* Co4Se5S3 (R3): DFT (LDA) calculated band gap E_g 0.00 eV
* PbGe2Br6 (C2/m), sheet, 3 layers: DFT (LDA) E_vac − E_CBM 4.62 eV
* FeB2O4 (C2/c), Cu substituting for Fe, 1 in 4: hybrid DFT (HSE06) (remark: not the ground state) calculated HOMO-LUMO energy gap ΔE_HL 0.824 eV, total magnetization of the cell 13 Bohr magnetons, maximum local spin moment 3.652 Bohr magnetons
* Ru4CrTi3 (P4/mmm), (110) surface, 10.7 Å film: DFT (PBEsol) (remark: doubtful) electronic density of states near the Fermi level (within about 0.2 eV) 0.901 states/eV per atom, spin polarization ratio near the Fermi energy 5.63 %, maximum local spin moment 2.212 Bohr magnetons
* Ca2SiS4 (Fddd), Ag substituting for Ca, 1 in 8: DFT (LDA) total magnetization of the cell 1 Bohr magnetons, maximum local spin moment 0.226 Bohr magnetons
* Zn6Au2Ca3Sr (Pm): PET-OMat-S (machine-learned potential) VRH shear modulus G 17.99 GPa, Young's modulus E in the Hill approximation 47.43 GPa, frequency of the highest optical mode at Γ in the computed cell 177.4 cm⁻¹, ν (Hill average) 0.319, longitudinal sound velocity v_l (polycrystalline) 3.316 km/s, transverse sound velocity v_t of the polycrystalline aggregate 1.712 km/s
* Zr7CN6 (C2/m), neutral Zr monovacancy (site 1 of 4), 42-atom cell, from the pure elements: PET-MAD-S 1.6 (machine-learned potential) energy of formation 3.14 eV
* Ga2CuBa (Cmcm), (001) surface, 3.5 Å film: DFT (r2SCAN) work function Φ 3.69 eV